DFT results

(110)-oriented CdCu2Ge3S8 surface in P1
functional: r²SCAN
remark: may be polar
surface energy: 0.4 J/m²

ZrRhSb in Pnma, (013) surface
functional: r²SCAN
surface energy: 1.4 J/m²

neodymium tungsten nitride (NdWN3) in Pca2_1, (111) face
functional: r²SCAN
remark: may be polar
surface energy: 1.6 J/m²

MnFeB in Fmmm, (001) surface
functional: r²SCAN
surface energy: 2.5 J/m²

(211)-oriented GeSr4Te2 surface in I-42d
functional: r2SCAN+rVV10
remark: may be polar
surface energy: 0.7 J/m²

(20-21)-oriented AlNZr2 MAX phase surface
functional: r2SCAN+rVV10
surface energy: 2.0 J/m²

vanadium nickel oxide (V3NiO) in Cmcm, (010) face, no spin
functional: r²SCAN
surface energy: 1.6 J/m²

lanthanum scandium aluminum oxide (La2ScAlO6) in P2_1/c, (100) face
functional: r²SCAN
surface energy: 1.4 J/m²

CaIr2P2 in P3221, (20-21) surface
functional: r²SCAN
surface energy: 1.3 J/m²

(102)-oriented B2CS surface in I-42d
functional: r²SCAN
surface energy: 1.8 J/m²

Pt3Sn intermetallic in P6_3/mmc, (0001) face
functional: r²SCAN
surface energy: 1.2 J/m²

(110)-oriented GeN2Sr surface in I-42d
functional: r²SCAN
surface energy: 1.2 J/m²

lutetium oxide (Lu2O3) in Ia-3, (111) face
functional: r²SCAN
surface energy: 1.2 J/m²

scandium aluminum titanium oxide (ScAlTiO5) in Pnma, (011) face
functional: r²SCAN
surface energy: 1.1 J/m²

lead hafnium oxide (Pb2HfO4) in P4_2/mbc, (110) face
functional: r²SCAN
surface energy: 0.3 J/m²

(11-20)-oriented Ga6O14Sr4 surface in R3
functional: r²SCAN
remark: may be polar
surface energy: 1.1 J/m²

(11-22)-oriented CuSe7SiY3 surface in P6_3
functional: r²SCAN
surface energy: 0.6 J/m²

Na5Bi4S9 in I4/mmm, (310) surface
functional: r2SCAN+rVV10
surface energy: 0.4 J/m²

TiMo3C4 in R3m, (01-15) surface
functional: r²SCAN
surface energy: 2.9 J/m²

lithium iridium hydride (Li3IrH6) in Im-3m, (110) face
functional: r²SCAN
surface energy: 0.5 J/m²

Mg2CdSe3 in P-3m1, (21-32) surface
functional: r²SCAN
surface energy: 0.5 J/m²

Ta4MnAl7 intermetallic in R-3m, (10-11) face
functional: r²SCAN
surface energy: 2.0 J/m²

cesium rhodium palladium telluride (Cs6RhPd23Te12) in Immm, (001) face
functional: RPBE
surface energy: 0.1 J/m²

(101)-oriented S4SiTl2Zn surface in I-4
functional: r2SCAN+rVV10
surface energy: 0.4 J/m²